- LiZn2GaSe4 in I-42m, neutral Ga-on-Zn antisite, 40-atom cell, from the pure elements: PET-OMat-S (machine-learned potential) E_form 0.64 eV
- Ba₃Mg₂In₇ in C2/m, monoclinic, neutral V(In) defect (7-fold site), 36-atom cell, chemical potentials of the pure elements: r2SCAN meta-GGA E_form 1.10 eV
- Ca₄La in R3̄m, rhombohedral, neutral V(Ca) defect (next to 9 Ca and 3 La), Ca-rich limit, 35-atom supercell: GGA-PBEsol E_form 1.26 eV
- Fe₄PtNi₃ in Pmma, orthorhombic, neutral V(Ni) defect (site 2 of 3), 32-atom cell, chemical potentials of the pure elements: GGA-PBEsol E_form 2.26 eV
- NaAlSi in P4/nmm, tetragonal, neutral Al(Si) defect, 24-atom cell, chemical potentials of the pure elements: PET-OMAD-S (machine-learned potential) E_form 0.84 eV
- CaInVF₆ in P312, trigonal, neutral Xeᵢ defect, 27-atom cell, chemical potentials of the pure elements: GGA-PBEsol E_form 1.64 eV
- InGa₂N₂As in P3m1, trigonal, neutral In(As) defect, 24-atom cell, chemical potentials of the pure elements: PET-OMat-S (machine-learned potential) E_form 1.41 eV
- MgPbSn₄Se₆ in P2/m, monoclinic, neutral V(Se) defect (site 4 of 4), 24-atom cell, chemical potentials of the pure elements: rSCAN E_form 2.10 eV
- MgPd₄In₃ in I4/mmm, tetragonal, neutral Pd(Mg) defect, 32-atom cell, chemical potentials of the pure elements: optB86b-vdW (remark: doubtful: it includes the strain energy of another functional's geometry) E_form 0.92 eV
- La₂PtZn₃Ga₄ in P4̄m2, tetragonal, neutral V(Ga) defect (site 2 of 3), 40-atom cell, chemical potentials of the pure elements: PET-OMat-S (machine-learned potential) E_form 1.33 eV
- AlSbSe₄ in C2/m, monoclinic, neutral V(Al) defect, 36-atom cell, chemical potentials of the pure elements: HSE06+D3(BJ) (remark: doubtful: it includes the strain energy of another functional's geometry) E_form 3.58 eV
- HfZrNbS₆, neutral Nb(Zr) defect in a sheet, 36-atom cell, chemical potentials of the pure elements: DFT-LDA (remark: doubtful: it includes the strain energy of another functional's geometry) E_form 1.72 eV
- Cd₃Zn₅S₂Te₆ in Cm, monoclinic, neutral V(Cd) defect (next to 4 Te), 32-atom cell, chemical potentials of the pure elements: MACE-MPA-0 (machine-learned potential) E_form 1.79 eV
- FeAg₃F₇ in Cmmm, orthorhombic, neutral V(F) defect (4-fold site), 33-atom cell, chemical potentials of the pure elements: HSE06 hybrid DFT (remark: not the ground state; doubtful: it includes the strain energy of another functional's geometry) E_form 1.29 eV
- Ca₄Ag₃Bi in R3̄m, rhombohedral, neutral Bi(Ca) defect (next to 5 Ag, 3 Bi and 6 Ca), 32-atom cell, chemical potentials of the pure elements: PET-MAD-S 1.6 (machine-learned potential) E_form 1.19 eV
- Zr₂Ta₂MoC₅ in C2/m, monoclinic, neutral Cᵢ defect, 30-atom cell, chemical potentials of the pure elements: optB88-vdW (remark: doubtful: it includes the strain energy of another functional's geometry) E_form 3.71 eV